First-principles data

1. gas-phase dissociation GaH(OMe)⁻ → GaH⁻ + OCH3: ωB97M-V//ωB97X-D3(BJ) (remark: not checked against measurements) reaction energy for dissociation at 0 K 3.70 eV
2. CNC(CH2)NC on CH-precovered Ru(0001) (7.9 CH/nm²), 1.02 nm² surface supercell: RPBE//rev-vdW-DF2 (remark: the same calculation in rev-vdW-DF2 missed its lab check on clean surfaces; the layer rearranges into a lower form than its reference; the layer has a lower arrangement that the search missed) formation energy (gas-phase references: CH4, NH3, H2) 8.24 eV, change in adsorbate binding energy from the clean surface (positive = weakened, negative = strengthened) 0.83 eV
3. amorphous Si4O5N2, one CO molecule: r2SCAN+rVV10 (remark: not checked against measurements; a learned potential made the glass; for the intact gas, which may also react with the glass; in some cells a lower site may be missing) median over 5 cells of the minimum solution energy (relative to the free gas, negative if bound) -0.19 eV, ZPE-corrected solution energy at the most stable site (relative to the free gas, negative if bound, median of 5 cells) -0.15 eV
4. amorphous Al2O3 surface with an OH density of 7.2 nm⁻², reaction CHO2* + H* → H2 + CO2* at a full inhibitor layer of HCOOH (bound by HCOOH + OH* → CHO2* + H2O; 4.5 per nm²), 1.11 nm² surface unit cell: r2SCAN+rVV10 (remark: this method missed its lab check on layers' densities and losses; one patch of a glass that a learned potential made; the slab has a lower form) largest barrier from a minimum on the path itself 2.09 eV
5. zinc-blende ZnS, copper incorporated on the zinc sublattice, most stable geometry for each charge state: DD-r2SCAN (remark: not checked against measurements) ΔV_rel (q = -1, E_F = E_V) -4.3 Å³, relaxation volume for q = -1, E_F at the CBM -14.2 Å³, rate of change of the formation energy with equibiaxial tensile strain in (001), charge -1, Fermi level at the top of the valence band 17 meV/%, strain coefficient of the formation energy for uniaxial stress along [110], tension positive, charge state q = -1, E_F = VBM 9 meV/%
6. Ti(NH2)Cl4 adsorbed on N/Ti-terminated TiN(100): optB88-vdW//rev-vdW-DF2 (remark: the same calculation in rev-vdW-DF2 missed its lab check) E_f (vs. Ti(s), HCl(g), NH3(g), H2(g)) -9.47 eV
7. amorphous InGaZnO4, O atom (bonded to 2 In and 1 Ga; 2.97 Å from the defect) at an O vacancy holding one H (charge +1; as H on metal; the missing O was bonded to 2 Ga and 1 Zn; nearest metals Ga at 1.8 Å, Zn at 2.0 Å, Ga at 2.8 Å, Zn at 3.2 Å and In at 3.3 Å): HSE06 on r2SCAN geometries (remark: such values missed their lab check; a learned potential made the glass) ¹⁷O quadrupolar coupling constant C_Q 4.95 MHz
8. cubic InP in F-43m, 1/2[1-10](111) slip, shuffle set, 3% compressive strain normal to the slip plane, including work against the constant normal stress: DFT-r2SCAN (remark: not checked against measurements) unstable stacking-fault energy, relaxed only along the normal 1008 mJ/m², fractional slip displacement at the energy maximum, relaxed only along the plane normal 0.5, ideal shear strength (atoms relaxed only normal to the slip plane) 8.22 GPa
9. baddeleyite-type HfO2, carbon interstitial, total magnetic moment 1 μB for q = +3 and 0 μB for q = +2, metastable configuration at q = +2: HISS + one-dimensional multiphonon theory with HSE06 coupling (remark: one charge is never the lowest (negative U); other routes probably dominate; such values missed their lab check badly, and real capture can be far faster) direct MPE electron capture cross section at room temperature (initial charge +3) 1.7e-17 cm²
10. fluorinated wurtzite ZnO(0001), with 5.6 bridging F per nm², after replacing 2.8 O per nm² by 2 F each, 1.08 nm² cell: r2SCAN+rVV10 (remark: a rebuilt layer, which a real surface needn't reach; from a provisional projection; the polar slab has an unscreened field) ⟨ICOHP⟩ of F–Zn bonds for an added F atom bound to 4 Zn with at least one of them over 0.6 Å higher than itself -0.88 eV, F–Zn bond order ⟨ICOBI⟩ for added F with 4-fold Zn coordination and at least one bonded Zn more than 0.6 Å above it 0.09
11. gaseous AlMe2(vinyl), name: dimethyl(vinyl)aluminium: ωB97M-V//ωB97X-D3(BJ) C 2p contribution to the hole orbital after ionisation without geometry relaxation 69 %, H 1s contribution to the hole orbital after ionisation without geometry relaxation 14 %, Al 3p contribution to the hole orbital after ionisation without geometry relaxation 9 %, C 2s contribution to the hole orbital after ionisation without geometry relaxation 6 %, hole-orbital RMS radius (vertical ionisation) 2.0 angstrom
12. clean AlN(10-10) surface, surface Al atom (bonded to 3 N, and to O of the adsorbate; 0.1 Å above the adsorbate-free surface's top heavy atom) beside intact adsorbed CO2, coverage 1.08 × 10¹⁴ cm⁻²: r2SCAN+rVV10 shortest Al–N bond length 1.81 angstrom, largest bonded Al–N distance 1.90 angstrom, Al(surface)-O(adsorbate) bond distance 2.04 angstrom
13. diamond cubic Si, substitutional potassium dopant: r2SCAN with HSE06 band edges (remark: a further charge may be stable) maximum stable charge state, q_max 1 e, lowest stable charge state -1 e
14. surface reaction CH3C(O)2CHC(C)O* + O* ⟶ CH3C(O)2CC(C)O* + OH* on the Mo(110) slab: harmonic transition-state theory on optB88-vdW//rev-vdW-DF2 (remark: the same calculation in rev-vdW-DF2 missed its lab check on barriers) log10 of the forward rate constant in s⁻¹ at 200 °C, per site at unit coverages -8.7, log10 of the forward rate constant in s⁻¹ at 300 °C, per site at unit coverages -4.9, log10 of the forward rate constant in s⁻¹ at 400 °C, per site at unit coverages -2.1, 300 °C reverse rate constant per site at unit coverages, log10(k/s⁻¹) 6.8
15. Σ15 (5-12)[11-2] symmetric tilt grain boundary in diamond-cubic C: DFT-PBEsol (remark: from thin grains and few k-points, so it can be tenths of an eV off; a lower structure may exist) highest occupied state energy referenced to the bulk valence-band maximum -0.25 eV, lowest unoccupied level minus the bulk CBM -0.16 eV
16. capture of a free electron by vapor-phase MoO2(NH2) with dissociation to MoO2⁻ + NH2: r2SCAN-D4//ωB97X-D3(BJ) (remark: not checked against measurements) thermodynamic energy threshold E_thr at 0 K 2.15 eV